Calculated properties

| Compound | Symmetry | System | Method | Remark | Result |
|---|---|---|---|---|---|
| Ni(HNO<sub>3</sub>)(NO<sub>3</sub>)<sub>2</sub> | Cc | - | r2SCAN+U+rVV10 | the magnetic order is undecided | largest atomic moment 1.72 μB; magnetisation 0.14 T; lead of parallel spins over the best other order 0.0 meV per magnetic atom |
| NaBiS<sub>2</sub> (sodium bismuth sulfide) | I4<sub>1</sub>/amd | neutral vacancy on the bismuth sublattice | r2SCAN+rVV10 | - | change of the net moment by a vacancy 0.60 μB |